Calculated properties

SevenNet-l3i5 (machine-learned potential) gives ordered GaP0.75As0.25 (space group #115) (remark: without LO-TO splitting) a maximum zone-center phonon frequency (no LO-TO splitting) of 333 cm^-1.
DFT-PBEsol predicts that LiGaO2 (space group P41212) (on the lattice of LiInO2) (remark: without LO-TO splitting) has a maximum zone-center phonon frequency (no LO-TO splitting) of 659 cm^-1.
DFT-PBEsol predicts that NaCl-type SrTe (remark: without LO-TO splitting) has a maximum zone-center phonon frequency (no LO-TO splitting) of 120 cm^-1.
DFT-PBE gives rock salt TiB (space group #225) (remark: without LO-TO splitting) a maximum zone-center phonon frequency (no LO-TO splitting) of 519 cm^-1.
PET-OMat-S (machine-learned potential) predicts that W5HfSi9 (space group #42) (remark: without LO-TO splitting) has a maximum zone-center phonon frequency (no LO-TO splitting) of 403 cm^-1.
EAM (force field) gives Fe2PtNi (space group #139) (remark: without LO-TO splitting) a maximum zone-center phonon frequency (no LO-TO splitting) of 269 cm^-1.
DFT (LDA) gives CuNi3 (space group Pm-3m) (remark: without LO-TO splitting) a maximum zone-center phonon frequency (no LO-TO splitting) of 307 cm^-1.
DFT-PBE predicts that CdHg2SeTe2 (space group P3m1) (remark: without LO-TO splitting) has a maximum zone-center phonon frequency (no LO-TO splitting) of 148 cm^-1.